Simulation summary

| formula | symmetry | theory | remark | result |
|---|---|---|---|---|
| Zr₃P(111) | Pnma | r²SCAN | - | surface energy 2.00 J/m² |
| TiTa₃W₄ | Im3̄m | r²SCAN | - | volume 16.6 Å³ per atom |
| TiN(100)/1L MoSe₂ | - | r2SCAN+rVV10 with HSE06 band edges | this method failed a lab check: a barrier's change between two contacts, against spectra | electron barrier 0.214 eV; hole barrier 1.59 eV |
| P63/mmc Ti(0001) on R3m GeTe(11-20) | - | r2SCAN+rVV10 | - | shortest distance across 2.43 Å; interface dipole 0.541 eV |
| CeO₂(111) [Fm3̄m] on top of Bi₂Te₃(0001) [R3̄m] | - | r2SCAN+rVV10 | - | work of separation 0.301 J/m²; shortest distance across 3.09 Å; interface dipole -0.00557 eV |
| BiTeI/WSeS bilayer | - | HSE06 with r2SCAN's spin-orbit shift | - | theoretical lower sheet's gap 1.90 eV; theoretical upper sheet's gap 1.17 eV |
| Hf₅ZrTi₃ | P6₃/mcm | r²SCAN | - | magnetic moment 0.00 μB per atom |
| ZnF₂(101) [P4₂/mnm]/LaBO₃(011) [Pnma] | - | r2SCAN+rVV10 with HSE06 band edges | - | valence offset (film less substrate) -2.37 eV; conduction offset (film less substrate) -2.95 eV |
| CdTe/Cd₀.₈₇₅Mg₀.₁₂₅Se₀.₃₇₅Te₀.₆₂₅ (substrate: CdTe(001)) | - | HSE06 with spin–orbit coupling | - | electron barrier from the first layer into the second -0.207 eV; hole barrier from the first layer into the second 0.174 eV; theoretical first layer's gap 1.27 eV; theoretical second layer's gap 1.23 eV |
| Pca21 ZrO2(100) on P-31m SrSb2O6(10-12) | - | r2SCAN+rVV10 with HSE06 band edges | - | valence offset (film less substrate) -0.478 eV; conduction offset (film less substrate) 0.168 eV |
| VS₂/1L PtSe₂ | - | r2SCAN+rVV10 | - | unrelaxed work of separation 0.307 J/m²; spacing 3.24 Å; work function of the contact 5.68 eV; change of vacuum level on adding the sheet -0.343 eV |
| C(111) [Fd3̄m] covered by TaN(100) [Fm3̄m] | - | r2SCAN+rVV10 with HSE06 band edges | this method failed a lab check: a barrier's change between two metals on one substrate | electron barrier 4.78 eV; hole barrier 0.529 eV |
| CoO(100) [Fm3̄m] on top of CuCrO₂(11̄02) [R3̄m] | - | r2SCAN+rVV10 | - | work of separation 2.07 J/m²; shortest distance across 1.97 Å; interface dipole -0.589 eV |
| Ca2PbO4 | Pbam | r²SCAN | - | magnetic moment 0.00 μB per atom |
| HfSe₂/WTe₂ bilayer | - | r2SCAN+rVV10 | unreliable, as it has next to no gap | binding energy 15.8 meV/Å²; spacing 3.66 Å; interface dipole 0.145 eV |
| In0.25Ga0.75As0.4375P0.5625/AlAs0.375P0.625 on GaAs(001) | - | HSE06 with spin–orbit coupling | - | electron barrier from the first layer into the second -0.237 eV; hole barrier from the first layer into the second 0.534 eV; theoretical first layer's gap 1.60 eV; theoretical second layer's gap 1.90 eV |